First-principles data

| Compound | Space group | Case | observed | Method | Remark | Result |
|---|---|---|---|---|---|---|
| CuGa2Te4 | Aem2, No. 39 | - | - | LDA | - | density of states within about 0.4 eV of the Fermi energy 0.457 states/eV per atom |
| Hf3NbCN2 | Imm2, No. 44 | +1% uniaxial strain along [001] | - | optB88-vdW | - | density of states within about 0.2 eV of the Fermi energy 0.439 states/eV per atom |
| C4H12P10S8 | P-1 | - | - | HSE06+D3(BJ) | - | calculated band-gap energy 0.88 eV |
| HoIn2O4Cl | P4/mmm, No. 123 | - | - | HSE | - | magnetization M 0.50 Bohr magnetons per atom |
| MnHfF6 | Fm-3m | spins up-up-down-down | - | r²SCAN | - | magnetization M 0.00 Bohr magnetons per atom |
| Cs2CuMnI5Cl | Fmm2, No. 42 | spins parallel | - | HSEsol | - | calculated band-gap energy 0.75 eV |
| La2Y2O4I3Br | I4mm, No. 107 | on the lattice of La2Bi2O4I3Br | - | HSE06+D3 | - | calculated E_g (direct) 4.738 eV |
| Al3Cu4 | I4/mmm, No. 139 | - | - | MACE-MPA-0 (machine-learned potential) | - | C11 89.35 GPa; C12 113.3 GPa; C13 100.5 GPa; C33 195.0 GPa; C44 79.25 GPa |
| ordered SnTe0.25S1.75 | P3m1, No. 156 | -1.5% biaxial strain in the (0001) plane | - | LDA | - | effective mass of electrons 0.34 m_0 |
| Sc3SnC2 | P63/mmc, No. 194 | - | - | rMS-RPBEl | - | cell volume per atom 17.0 A^3/atom |
| CaH2Te2 | P-3m1, No. 164 | - | - | rVV10 | - | C13 8.96 GPa; C33 18.70 GPa; C44 9.40 GPa; Poisson's ratio ν_H in the Hill approximation 0.346 |
| Sb2In2Se3Te3 | R3m, No. 160 | - | - | HSE06+D3(BJ) | doubtful | calculated E_g (direct) 0.542 eV |
| LuOs2Ge2 | I4/mmm, No. 139 | - | - | LDA | - | formation energy -0.33 eV atom⁻¹ |
| diiron trisulfide | P-31c, No. 163 | - | - | PBEsol+SOC | - | magnetization M 0.33 Bohr magnetons per atom |
| Cu2FeAlO4 | P-3m1, No. 164 | +3% biaxial strain in the (10-10) plane | - | WC | - | density of states within about 0.2 eV of the Fermi energy 0.344 states/eV per atom; spin polarisation near the Fermi level -97.11 %; max. atomic spin moment m_s 1.039 Bohr magnetons |
| xenon(II) fluoride | I4/mmm, No. 139 | - | a = 4.32, c = 6.99 Å (body-centered tetragonal), density = 4.3 g/cm³ (solid, tetragonal) | HSE06+D3 | - | length of lattice vector a 4.394 angstrom; unit-cell parameter c 7.153 angstrom; crystallographic density D_x 4.071 g cm⁻³; mean nearest-neighbor separation 1.995 angstrom |
| SrFeBi2O6 | R3 | spins up-up-down | - | AM05 | - | magnetization M 0.13 Bohr magnetons per atom |
| Ni3Si | Fm-3m | - | - | r²SCAN+rVV10 | - | cell volume per atom 10.4 A^3/atom |
| lead zirconate titanate 50/50 | Pmm2, No. 25 | -1.5% biaxial strain in the (001) plane | - | GGA-PBEsol | doubtful | effective mass of electrons 1.06 m_0 |
| La4RhAg2In | R-3m | - | - | rMS-RPBEl | doubtful: it includes the strain energy of another functional's geometry | formation energy -0.48 eV atom⁻¹ |
| NaFeAlH6 | P312, No. 149 | +1.5% biaxial strain in the (0001) plane | - | GGA-PBEsol | - | cell volume per atom 9.1 A^3/atom |
| Ni6Ga2Zn | C2/m, No. 12 | - | - | HSEsol | - | density of states within about 0.2 eV of the Fermi energy 0.448 states/eV per atom |
| SeOF2 | P21/m | - | - | LDA | doubtful: it relaxed to a cell whose proportions differ from the given one's by over 8% | Voigt–Reuss–Hill shear modulus 11.72 GPa; VRH-averaged elastic modulus E 30.31 GPa; Poisson's ratio ν_H in the Hill approximation 0.294 |
| Na2CoSnSe4 | I-4, No. 82 | - | - | PBEsol+DMFT | - | largest screened d-shell local moment in the paramagnetic phase 2.730 Bohr magnetons; maximum short-time (τ = 0) d-shell moment 2.793 Bohr magnetons |